DFT results

all-electron r²SCAN ΔSCF on r²SCAN+rVV10 geometries run on gaseous tin tetrachloride (SnCl4), Cl atom (bonded to Sn; one of 4 alike), isolated molecule finished: chemical shift ΔEb of the chlorine 2p3/2 binding energy relative to chlorine bonded to hydrogen in HCl vapour = -1.07 eV
HSE06 ΔSCF on r²SCAN+rVV10 geometries run on (101) surface of α-cristobalite SiO2 with OCH3 at a coverage of 4.9 nm⁻², Cl atom (bonded to C of the surface) of reacted AlCl3 (split into AlCl2 (on O) and CH3Cl (with CH3 from the slab, with no bond to the surface)), adsorption density 0.61 nm⁻² (remark: not checked against measurements; other products may be lower) finished: chemical shift ΔEb of the chlorine 2p3/2 binding energy relative to chlorine bonded to aluminum in AlCl3 vapour = -2.10 eV
r²SCAN ΔSCF on r²SCAN+rVV10 geometries run on clean Pt(111) surface, Cl atom (bonded to 3 Pt of the surface; one of 2 alike) of reacted Cl2 (split into 2 × Cl (on Pt)), adsorption density 0.94 nm⁻² (remark: not checked against measurements; other products may be lower) finished: Cl 2p3/2 XPS BE shift (ref. Cl bonded to Cl in Cl2 gas, adsorbate-free surface WF added) = -3.76 eV, initial-state part of the Cl 2p3/2 XPS chemical shift relative to chlorine bonded to one neighboring chlorine in Cl2 vapor (work function of the surface before adsorption added) = 0.50 eV, core-hole relaxation part of the work-function-corrected ΔEB(Cl 2p3/2) w.r.t. Cl bound to a neighbouring Cl in gas-phase Cl2 (adsorbate-free surface's φ added) = -4.26 eV
PBEsol ΔSCF on r²SCAN+rVV10 geometries run on (-111)-oriented monoclinic ZrO2 after surface hydroxylation (4.5 × 10¹⁴ OH/cm² in bridging sites), Cl atom (bonded to Ti; one of 2 alike) of intact adsorbed TiCl4, adsorption density 0.75 nm⁻² (remark: not checked against measurements; a bond of the surface opens) finished: chemical shift ΔEb of the chlorine 2p3/2 binding energy relative to chlorine bonded to titanium in TiCl4 vapour = -3.13 eV
r²SCAN ΔSCF on r²SCAN+rVV10 geometries run on hydroxylated monoclinic HfO2(-111), with 2.3 terminal OH and 2.3 bridging OH per nm², Cl atom (bonded to Si, and to Hf of the surface; Cl-Si 2.30 Å, Cl-surface Hf 2.69 Å) of intact adsorbed SiMeCl3, coverage 0.76 per nm² (remark: not checked against measurements; at best metastable, as a reacted form is lower) finished: core-level Cl 2p3/2 binding-energy shift (relative to Cl bonded to Si in gaseous SiMeCl3) = -2.26 eV, initial-state part of the Cl 2p3/2 shift (relative to Cl bonded to Si in gaseous SiMeCl3) = -0.74 eV, final-state (screening) part of the Cl 2p3/2 shift (relative to Cl bonded to Si in gaseous SiMeCl3) = -1.52 eV
RPBE ΔSCF on r²SCAN+rVV10 geometries run on clean Ir(111) surface, Cl atom (bonded to In) of intact adsorbed InCl3, adsorption density 0.98 nm⁻² (remark: not checked against measurements; at best metastable, as a reacted form is lower; a charge-transfer final state, so the main line may lie higher) finished: ΔBE(Cl 2p3/2) vs. Cl bonded to In in InCl3(g) (adsorbate-free surface work function Φ added) = -2.63 eV
HSE06 ΔSCF on r²SCAN+rVV10 geometries run on surface-hydroxylated anatase TiO2(001) (4.7 OH_t/nm²), Cl atom (in Cl3Si; bonded to Si; one of 3 alike) of the adsorbed product of the step O-H* + SiCl4 → O-SiCl3* + HCl, adsorption density 0.78 nm⁻² (remark: not checked against measurements; the real surface's full reconstruction is left out; the product may have lower forms) finished: chemical shift ΔEb of the chlorine 2p3/2 binding energy relative to chlorine bonded to silicon in SiCl4 vapour = -1.11 eV
r²SCAN ΔSCF on r²SCAN+rVV10 geometries run on hydroxyl-terminated alpha-Al2O3(0001) with 5.1 terminal and 5.1 bridging OH groups per square nanometer, Cl atom (bonded to Hf; accepting an H bond from O; one of 2 alike) of intact adsorbed HfCl4, adsorption density 0.73 nm⁻² (remark: not checked against measurements; a bond of the surface opens) finished: chemical shift ΔEb of the chlorine 2p3/2 binding energy relative to chlorine bonded to hafnium in HfCl4 vapour = -1.26 eV, initial-state term of ΔEB(Cl 2p3/2) relative to Cl attached to Hf in HfCl4 gas = -0.31 eV, final-state relaxation contribution to the Cl 2p3/2 chemical shift from chlorine bonded to hafnium in the free HfCl4 molecule = -0.95 eV
r²SCAN ΔSCF on r²SCAN+rVV10 geometries run on clean Pd(111) surface, Cl atom (in Cl4Mo; bonded to Mo, and to Pd of the surface; one of 4 alike) of the adsorbed product of the step MoCl5 → MoCl4* + Cl*, adsorption density 0.95 nm⁻² (remark: not checked against measurements; may be in another magnetic state; the product may have lower forms; may include a change of magnetic state) finished: ΔBE(Cl 2p3/2) vs. Cl bonded to H in HCl(g) (adsorbate-free surface work function Φ added) = -4.41 eV, Cl 2p3/2 BE shift due to final-state effects, referenced to Cl bound to H in HCl vapor (WF of the adsorbate-free surface added to the BE) = -4.77 eV
HSE06 ΔSCF on r²SCAN+rVV10 geometries run on β-Si3N4(10-10) with 4.5 NH2 and 4.5 NH per nm², Cl atom (bonded to Si; one of 4 alike) of intact adsorbed SiCl4, coverage 0.76 per nm² (remark: not checked against measurements) finished: chemical shift ΔEb of the chlorine 2p3/2 binding energy relative to chlorine bonded to silicon in SiCl4 vapour = -4.30 eV
PBEsol ΔSCF on r²SCAN+rVV10 geometries run on zinc-blende ZnS(110), with one H2S for each top Zn, a third of them split into SH and H, Cl atom (bonded to Zn of the surface; accepting 2 H bonds from S) of reacted HCl (split into Cl (on Zn) and H (on S)), coverage 0.82 per nm² (remark: not checked against measurements; the surface is metastable, as it has a lower form; other products may be lower) finished: chemical shift ΔEb of the chlorine 2p3/2 binding energy relative to chlorine bonded to hydrogen in HCl vapour = -4.48 eV
r²SCAN ΔSCF on r²SCAN+rVV10 geometries run on fluorinated wurtzite ZnO(10-10), with 11.9 F per nm², Cl atom (bonded to Hf, and to 2 Zn of the surface) of intact adsorbed HfCl4, coverage 0.75 per nm² (remark: not checked against measurements; the surface is metastable, as it has a lower form; at best metastable, as a reacted form is lower; a bond of the surface opens) finished: chemical shift ΔEb of the chlorine 2p3/2 binding energy relative to chlorine bonded to hafnium in HfCl4 vapour = -0.09 eV, initial-state term of ΔEB(Cl 2p3/2) relative to Cl attached to Hf in HfCl4 gas = 1.27 eV, final-state relaxation contribution to the Cl 2p3/2 chemical shift from chlorine bonded to hafnium in the free HfCl4 molecule = -1.36 eV
HSE06 ΔSCF on r²SCAN+rVV10 geometries run on clean (10-10)-oriented GaN surface, Cl atom (in Cl2HSi; bonded to Si, and to Ga of the surface) of reacted SiHCl3 (split into Cl2HSi (on Ga and N) and Cl (on Ga)), adsorption density 1.01 nm⁻² (remark: not checked against measurements; other products may be lower) finished: chemical shift ΔEb of the chlorine 2p3/2 binding energy relative to chlorine bonded to silicon in SiHCl3 vapour = -1.33 eV
RPBE ΔSCF on r²SCAN+rVV10 geometries run on CoSi2(111) without adsorbates, its outer trilayer consisting of one Co plane between two Si planes, Cl atom (bonded to Si and Co of the surface; one of 2 alike) of reacted SnCl4 (split into Cl2Sn (on Co and Si) and 2 × Cl (on Co and Si)), adsorption density 0.91 nm⁻² (remark: not checked against measurements; other products may be lower) finished: ΔBE(Cl 2p3/2) vs. Cl bonded to Sn in SnCl4(g) (adsorbate-free surface work function Φ added) = -2.22 eV
RPBE ΔSCF on r²SCAN+rVV10 geometries run on clean (110)-oriented NiAl surface, Cl atom (bonded to Ta, and to Al of the surface; one of 4 alike) of intact adsorbed TaCl5, adsorption density 1.08 nm⁻² (remark: not checked against measurements) finished: ΔEB(Cl 2p3/2) + Φ(adsorbate-free surface), relative to the average over 5 Cl bonded to Ta in gaseous TaCl5 = -2.31 eV
PBEsol ΔSCF on r²SCAN+rVV10 geometries run on adsorbate-free Ge(100) with buckled Ge-Ge dimers in a p(2×2) arrangement, Cl atom (bonded to Ge of the surface) of reacted SiH3Cl (split into SiH3 (on Ge) and Cl (on Ge)), adsorption density 0.78 nm⁻² (remark: not checked against measurements; other products may be lower) finished: chemical shift ΔEb of the chlorine 2p3/2 binding energy relative to chlorine bonded to silicon in SiH3Cl vapour = -3.20 eV
PBEsol ΔSCF on r²SCAN+rVV10 geometries run on bare NiSi(010), in the setting Pnma, whose b is the shortest axis, Cl atom (in Cl3Nb; bonded to Nb, and to Ni of the surface) of reacted NbCl5 (split into Cl3Nb (on Ni and Si), Cl (on Si) and Cl (on Ni and Si)), coverage 0.89 per nm² (remark: not checked against measurements; the thin slab distorts; the surface is metastable, as it has a lower form; other products may be lower) finished: ΔEB(Cl 2p3/2) + Φ(adsorbate-free surface), relative to the average over 5 Cl bonded to Nb in gaseous NbCl5 = -2.75 eV
RPBE ΔSCF on r²SCAN+rVV10 geometries run on clean Cu(100) surface, Cl atom (bonded to 4 Cu of the surface) of reacted SiCl4 (split into Cl3Si (on Cu) and Cl (on Cu)), adsorption density 0.99 nm⁻² (remark: not checked against measurements; other products may be lower) finished: ΔBE(Cl 2p3/2) vs. Cl bonded to Si in SiCl4(g) (adsorbate-free surface work function Φ added) = -3.51 eV
HSE06 ΔSCF on r²SCAN+rVV10 geometries run on (NH2 + H)/Si(100)-(2×1) (one pair per dimer, all NH2 on one side of the row), Cl atom (bonded to Si; Cl-Si 2.13 Å) of intact adsorbed SiCl4, adsorption density 0.85 nm⁻² (remark: not checked against measurements) finished: chemical shift ΔEb of the chlorine 2p3/2 binding energy relative to chlorine bonded to silicon in SiCl4 vapour = -3.58 eV
PBEsol ΔSCF on r²SCAN+rVV10 geometries run on clean Ru(0001) surface, Cl atom (bonded to P, and to Ru of the surface; one of 2 alike) of intact adsorbed PCl3, adsorption density 0.99 nm⁻² (remark: not checked against measurements; at best metastable, as a reacted form is lower) finished: ΔBE(Cl 2p3/2) vs. Cl bonded to P in PCl3(g) (adsorbate-free surface work function Φ added) = -2.21 eV
RPBE ΔSCF on r²SCAN+rVV10 geometries run on bare W(110), Cl atom (bonded to 3 W of the surface; one of 4 alike) of reacted SnCl4 (split into Sn (on W) and 4 × Cl (on W)), coverage 0.88 per nm² (remark: not checked against measurements; other products may be lower) finished: ΔBE(Cl 2p3/2) vs. Cl bonded to Sn in SnCl4(g) (adsorbate-free surface work function Φ added) = -1.87 eV
r²SCAN ΔSCF on r²SCAN+rVV10 geometries run on pristine bixbyite-type In2O3(111), Cl atom (in Cl3Hf; bonded to Hf, and to In of the surface; one of 2 alike) of reacted HfCl4 (split into Cl3Hf (on In and O) and Cl (on In)), adsorption density 0.56 nm⁻² (remark: not checked against measurements; other products may be lower) finished: chemical shift ΔEb of the chlorine 2p3/2 binding energy relative to chlorine bonded to hafnium in HfCl4 vapour = -2.31 eV, initial-state term of ΔEB(Cl 2p3/2) relative to Cl attached to Hf in HfCl4 gas = -1.02 eV, final-state relaxation contribution to the Cl 2p3/2 chemical shift from chlorine bonded to hafnium in the free HfCl4 molecule = -1.29 eV
PBEsol ΔSCF on r²SCAN+rVV10 geometries run on clean Al(111) surface, Cl atom (bonded to Al of the surface; one of 2 alike) of reacted Cl2 (split into 2 × Cl (on Al)), adsorption density 0.91 nm⁻² (remark: not checked against measurements; other products may be lower) finished: Cl 2p3/2 XPS BE shift (ref. Cl bonded to Cl in Cl2 gas, adsorbate-free surface WF added) = -5.67 eV